Computed values

When a Zn atom (bonded to 3 O; to 4 O without the defect; 1.93 Å from the defect) at an O vacancy (charge 0; the missing O was bonded to 1 Ga and 2 Zn; nearest metals Zn at 1.5 Å, Ga at 1.7 Å, Zn at 1.9 Å, Zn at 3.2 Å and Zn at 3.5 Å) in a-InGaZnO4 model prepared by cooling at 3 K/ps is calculated with r²SCAN (remark: such values missed their lab check; a learned potential made the glass), the ⁶⁷Zn quadrupolar coupling constant C_Q is -38.6 MHz and the electric field gradient asymmetry parameter is 0.66.